Mg2Sc2Ag3 (R-3m), on the lattice of Mg2Sc2Pt3 / HSE12 / density of electronic states g(E) within roughly 0.2 eV on either side of the Fermi level 0.356 states/eV per atom
CuYSn (P63mc) / MS2 / density of electronic states g(E) within roughly 0.2 eV on either side of the Fermi level 0.157 states/eV per atom
orthorhombic Cu2GeSe3 (Imm2), +0.5% biaxial strain in the (010) plane / LDA / density of electronic states g(E) within roughly 0.2 eV on either side of the Fermi level 0.161 states/eV per atom
Rh7Ga (Fm-3m), +2.4% uniaxial strain along [001] / HSE / density of electronic states g(E) within roughly 0.2 eV on either side of the Fermi level 0.809 states/eV per atom / strain energy 5.971 meV per atom / axial stress under uniaxial loading (tensile positive) 6.048 GPa
AlIn2 (C2/m, #12), constrained to the In2Sn lattice / LDA (remark: doubtful) / density of electronic states g(E) within roughly 0.2 eV on either side of the Fermi level 0.500 states/eV per atom
AgAlTi2 (P4/mmm, #123) / LDA / density of electronic states g(E) within roughly 0.2 eV on either side of the Fermi level 1.242 states/eV per atom / Fermi-surface average of vF 2.861 10⁵ m/s
BIn2Ir2 (Immm, #71) / r2SCAN+SOC / density of electronic states g(E) within roughly 0.2 eV on either side of the Fermi level 0.307 states/eV per atom
Zr3InC (Pm-3m) / HSE03 / density of electronic states g(E) within roughly 0.2 eV on either side of the Fermi level 0.412 states/eV per atom / VRH shear modulus G 84.07 GPa / Young's modulus (Voigt–Reuss–Hill average) 210.9 GPa / C11 282.0 GPa / C12 73.44 GPa / C44 72.76 GPa